| compound | case | functional | remark | Cu 2p3/2 core-level binding energy (CLBE, Fermi-level reference, aligned to one measured peak) [eV] | XPS chemical shift of Cu 2p3/2 from the substrate component [eV] |
|---|---|---|---|---|---|
| adsorbate-free Cu (111) facet | surface Cu atom (bonded to 9 Cu, and to Zn of the adsorbate; level with the adsorbate-free surface's top heavy atom; one of 3 alike) beside reacted ZnEt2 (split into C2H5Zn (on Cu) and C2H5 (on Cu)), coverage 0.67 per nm² | RPBE ΔSCF on r2SCAN+rVV10 geometries | its lab check passed, but had no case like this; other products may be lower | 932.76 | -0.06 |